Simulation summary

r2SCAN run on amorphous InGaZnO4 (cooled at 3 K/ps), Ga atom (bonded to 4 O at 1.83 to 1.88 Å), defect-free, quenched sample 5 (remark: such values missed their lab check; a learned potential made the glass) finished: NQCC C_Q for Ga-71 = 12.3 MHz, asymmetry parameter η of the electric field gradient tensor = 0.76